The (021) surface of YSeF [Cmcm] was studied in r2SCAN, where its surface formation energy equals 0.51 J m-2.
Within r2SCAN, the Sc4Ni3Ir(211) surface [Im-3m] (spin-unpolarized) is found to have a surface formation energy of 1.67 J m-2.
Within r2SCAN, the (100) surface of MgSb2O4 [P42/mbc] is found to have a surface formation energy of 0.50 J m-2.
Within PBEsol, the (210) surface of V5Si3 [I4/mcm] is found to have a surface formation energy of 2.93 J m-2.
the MgZn3Te4(100) surface [P-43m] was studied in r2SCAN+rVV10, where its surface formation energy equals 0.51 J m-2.
Within r2SCAN, the BaPd3Ag2(10-11) surface [P6/mmm] is found to have a surface formation energy of 1.12 J m-2.
the Sc5SbTe5(101) surface [C2/m] was studied in r2SCAN+rVV10, where its surface formation energy equals 0.57 J m-2.
the Y2Sc3Rh2(100) surface [C2/c] was studied in r2SCAN, where its surface formation energy equals 1.20 J m-2.
Within r2SCAN+rVV10, the (210) surface of Ca2Sn2As3P [C2] (remark: perhaps lowered by a distortion) is found to have a surface formation energy of 0.64 J m-2.
Within r2SCAN, the Hf3Mn2Ga6(001) surface [Pmmn] is found to have a surface formation energy of 1.63 J m-2.
Within r2SCAN+rVV10, the La12Sn5Se28(101) surface [P1] is found to have a surface formation energy of 0.69 J m-2.
Within r2SCAN, the ScPdAg2(111) surface [I4/mmm] is found to have a surface formation energy of 1.40 J m-2.